Within r2SCAN+rVV10, HgGa4As4Se [No. 160] is found to have a shear modulus G of 38 GPa and a tensile modulus of 97 GPa.
Within r2SCAN+rVV10, a (111) slab of La4O [No. 221] is found to have a work function φ of 3.38 eV.
Within G₀W₀@r2SCAN, ZrSi2-type TiGe2 is found to have a G0W0 quasiparticle lifetime of electrons 2 eV above the Fermi level of 5.9 fs, a G₀W₀ IMFP for 2 eV electrons of 1.65 nm, a G₀W₀ IMFP for 5 eV electrons of 0.9 nm, a hot-hole lifetime at 2 eV (G0W0) of 11.8 fs and a G0W0 hole inelastic mean free path at 2 eV of 6.6 nm.
Mg2Ni2Ta2O9 [P-3c1] was studied in Meep, on r2SCAN+U with the gap of HSE06, where its polarization extinction ratio (PER) of the wire grid at 248 nm equals 1.0 dB and its wire grid polarizer transmission (248 nm) equals 97 %.
PdAu [I41/amd] was studied in r2SCAN meta-GGA, where its ρ(300 K) for 8 nm × 8 nm wire from r2SCAN equals 29.1 μΩ·cm.
MgSeO4 [No. 63] was studied in BSE on r2SCAN, where its O K-edge XLD equals 7.07 Mb and its redshift of the first oxygen K-edge peak from the conduction band onset by the Bethe-Salpeter equation equals 3.2 eV.
MgAl2O4 spinel [Fd-3m] was studied in r2SCAN meta-GGA, where its LTC in the direction of easiest heat flow at 300 K from the phonon Boltzmann equation at the r2SCAN level equals 35.84 W/(m·K).
Within Boltzmann equation in PBEsol, La3NTe3 [No. 62] (temperature: 300) is found to have a PBEsol-BTE ⟨κ_lat⟩ at 300 K of 1.09 W/(m·K), a smallest eigenvalue of κ_lat (PBEsol, phonon BTE, T = 300 K) of 0.69 W/(m·K), a ratio of highest to lowest directional lattice thermal conductivity at 300 K from the Boltzmann transport equation with PBEsol of 2.56, an average phonon linewidth-to-frequency ratio at 300 K from the Boltzmann transport equation with PBEsol of 2.54 % and a relative contribution of phonon coherences to the lattice thermal conductivity at 300 K (BTE, PBEsol) of 13.19 %.
Within phonons at Γ and the response to a field (r2SCAN+rVV10), ZnBe2Te3 [No. 44] (temperature: 600, bands: hse06, carriers: holes, doping: 19) is found to have an ε_static as supplied to AMSET of 9.0 and an effective polar optical phonon energy ħω_po of 36 meV.
Within HSE06 hybrid DFT, Mg2InSbN4 [Pmn21] is found to have a lattice thermal conductivity along the most conductive direction at 300 K from the Boltzmann transport equation with HSE06 of 62.55 W/(m·K).
Within r2SCAN+rVV10, a (111) slab of cubic In2O3 is found to have a VBM depth below vacuum of 6.46 eV. In the lab, In2O3 (Ia-3) shows an ionisation energy of 8.15 eV.
Within HSE06 hybrid DFT, YSc2N3 [No. 164] is found to have a lattice thermal conductivity along the most conductive direction at 300 K from the Boltzmann transport equation with HSE06 of 16.76 W/(m·K) and a κ_L/κ_L,bulk for a grain size of 50 nm (HSE06, 300 K) of 55.7 %.
Ge2Te3 [No. 162] was studied in r2SCAN+D4, where its four-phonon (4ph) share of scattering among the phonons responsible for heat transport at 300 K from the Peierls–Boltzmann equation in r2SCAN equals 6.0 % and its thermal-conductivity-weighted median phonon mean free path at 300 K from r2SCAN BTE calculations equals 31.1 nm.
NaV3O7 [No. 5] was studied in r2SCAN+U, where its magnetic moment per atom equals 0.18 μB per atom.
AgCd2AlS4 [No. 121] was studied in HSE06 hybrid DFT, where its minimum direct CB1–CB2 splitting near the CBM (HSE06, up to 5 eV) equals 1.67 eV.
Cs2NaCrCl6 [No. 225] was studied in HSE06 hybrid DFT (remark: the magnetic order is undecided), where its highest magnetic moment on any atom equals 2.77 Bohr magnetons, its J_s equals 0.00 T and its E(lowest non-FM order) − E(FM) equals -1 meV per magnetic atom.